First-principles data

Calculations on Moᵢ in monoclinic Al₇ScN₈ [Cm] (alloy with ordered site occupancies) with G0W0 from r²SCAN + r²SCAN relaxation energies (remark: a lower state may be missing; less sure for a partly filled d or f shell; the host's gap may be too narrow; not converged with the cell's size; not checked against measurements) yield a (+/0) thermodynamic transition level above the valence band edge of 4.24 eV.
With dielectric-dependent range-separated hybrid r²SCAN, we obtain for aluminum adatom on a free-standing trigonal-prismatic (2H) MoTe₂ monolayer (remark: such values missed their lab check) a (+/0) thermodynamic transition level above the valence band edge of 1.18 eV, a (+/0) thermodynamic transition level below the conduction band edge of 0.73 eV and a Fermi-level position of the +1/0 charge-state transition, with the vacuum level as zero of -4.22 eV.
With DD-RSH-CAM, we obtain for Ti_Nb in B-niobium(V) oxide [C2/c] (remark: less sure for a partly filled d or f shell; this method missed its lab check) a (3+/2+) thermodynamic transition level above the valence band edge of 1.40 eV, a (3+/2+) thermodynamic transition level below the conduction band edge of 3.57 eV, a (2+/−) thermodynamic transition level above the valence band edge of 1.93 eV and a (2+/−) thermodynamic transition level below the conduction band edge of 3.04 eV.
Calculations on N_int inside the layer in free-standing MoSi₂N₄ monolayer with r²SCAN+rVV10 (remark: the same atoms are lower as another defect; such values missed their lab check) yield a (+/0) thermodynamic transition level above the valence band edge of 0.03 eV, a (+/0) thermodynamic transition level below the conduction band edge of 1.87 eV, a Fermi-level position of the +1/0 charge-state transition, with the vacuum level as zero of -5.44 eV, a (0/−) thermodynamic transition level above the valence band edge of 0.87 eV, a (0/−) thermodynamic transition level below the conduction band edge of 1.03 eV and a Fermi-level position of the 0/-1 charge-state transition, with the vacuum level as zero of -4.60 eV.
With G0W0 from r²SCAN + r²SCAN relaxation energies, we obtain for interstitial B in α-Si3N4 [P31c] (remark: a lower state may be missing; a charge may not be stable; the host's gap may be too narrow; not converged with the cell's size; not checked against measurements) a (−/2−) thermodynamic transition level above the valence band edge of 4.63 eV and a (2−/3−) thermodynamic transition level above the valence band edge of 4.39 eV.
With dielectric-dependent range-separated hybrid r²SCAN, we obtain for the Mo vacancy in free-standing monolayer 2H-MoS₂ under 2% biaxial tensile strain (remark: such values missed their lab check) a (+/0) thermodynamic transition level above the valence band edge of 0.12 eV, a (+/0) thermodynamic transition level below the conduction band edge of 2.12 eV, a Fermi-level position of the +1/0 charge-state transition, with the vacuum level as zero of -6.39 eV, a (0/−) thermodynamic transition level above the valence band edge of 1.16 eV, a (0/−) thermodynamic transition level below the conduction band edge of 1.08 eV and a Fermi-level position of the 0/-1 charge-state transition, with the vacuum level as zero of -5.35 eV.
Calculations on one additional Ru atom in an H-free amorphous SiOC network with 9% C (ground-state site in each structural model, averaged over models) with PBEsol on r²SCAN geometries (remark: not checked against measurements; the glass is a bond-switching model) yield a (0/−) thermodynamic transition level above the valence band edge of 3.35 eV.
With HSEsol, we obtain for Y_Hf in tetragonal hafnium silicate [I4₁/amd] (lowest-energy configuration for each charge state) (remark: not checked against measurements) a (0/−) thermodynamic transition level above the valence band edge of 0.27 eV, a dε(0/-1)/dP, referenced to the VBM of -4 meV/GPa and a shift per unit pressure of the (0/-1) trap depth measured from the conduction band edge, E_C − E_T of 27 meV/GPa.
With r²SCAN+rVV10+SOC, we obtain for scandium adatom on a free-standing trigonal-prismatic (2H) WSe₂ monolayer (remark: such values missed their lab check) a (2+/+) thermodynamic transition level above the valence band edge of -0.34 eV, a (2+/+) thermodynamic transition level below the conduction band edge of 1.75 eV and a Fermi-level position of the +2/+1 charge-state transition, with the vacuum level as zero of -5.43 eV.
Calculations on S on O's site in monoclinic HfO2 [P21/c] (on the O site with 3 Hf neighbours at a mean 2.08 Å, net spin 0 μB at charge +2 and 1 μB at charge +1) with HSE06 (remark: it has rearranged away from the named sites; one charge is never the lowest (negative U)) yield a (2+/+) thermodynamic transition level above the valence band edge of 2.53 eV and a (2+/+) thermodynamic transition level below the conduction band edge of 3.19 eV.
Calculations on the Si_Ga-V_As associate in gallium arsenide (net spin moment: 0 μB for charge +2, 1 μB for charge +1, metastable defect configuration for charge +2) with r2SCAN (remark: one charge is never the lowest (negative U); the pair isn't bound at some charges; this method missed its lab check) yield a (2+/+) thermodynamic transition level above the valence band edge of 0.37 eV and a (2+/+) thermodynamic transition level below the conduction band edge of 0.59 eV.
With DD-RSH-CAM, we obtain for Au_Ge in zinc-blende GeSi [F-43m] (remark: spin-orbit coupling matters here, and is left out; less sure for a partly filled d or f shell; a charge may not be stable) a (−/2−) thermodynamic transition level above the valence band edge of 0.95 eV and a (−/2−) thermodynamic transition level below the conduction band edge of 0.06 eV.